{"compound": "Mn6OF11", "space_group": "Cm", "method": "r²SCAN+U and HSE06", "remark": "signs depend on the cell's orientation", "piezoelectric strain coefficient (d31) [pC/N]": -0.9, "piezoelectric strain coefficient (d32) [pC/N]": -1.7, "piezoelectric strain coefficient (d33) [pC/N]": 4.2, "piezoelectric strain coefficient (d35) [pC/N]": 2.3}